DFT results

According to r²SCAN, AgGa2Sc2 in P4/mbm has a resistivity times mean free path along worst axis of 18.0 ×10⁻¹⁶ Ω m².

At the r²SCAN+rVV10 level, La6N2Zn in I4/mmm shows a resistivity times mean free path along worst axis of 22.4 ×10⁻¹⁶ Ω m² and a spin polarisation of current of 2 %.

According to r²SCAN, BiN2Sc4Sn in P-6m2 has a resistivity times mean free path along worst axis of 52.2 ×10⁻¹⁶ Ω m².

At the r²SCAN level, CoNiP6 in C2/m shows a resistivity times mean free path along worst axis of 30.6 ×10⁻¹⁶ Ω m².

According to r²SCAN, xifengite (Fe5Si3) has a resistivity times mean free path along worst axis of 40.9 ×10⁻¹⁶ Ω m².

At the r²SCAN level, Ir3TaY2 in P63/mmc shows a resistivity times mean free path along worst axis of 16.6 ×10⁻¹⁶ Ω m².

At the r²SCAN level, Lu5NiPb3 in P63/mcm shows a resistivity times mean free path along worst axis of 32.1 ×10⁻¹⁶ Ω m².

According to r²SCAN, Au3Ba6Bi in P21/m has a resistivity times mean free path along worst axis of 88.8 ×10⁻¹⁶ Ω m².